- monoclinic SnSb₂O₆ (space group C2/c): DFT-HSE06 theoretical energy band gap 0.6 eV